Q: What does PBEsol give for Ru$_{3}$Ga intermetallic (No. 225)?
A: The net magnetic moment is 0.32 μB per atom.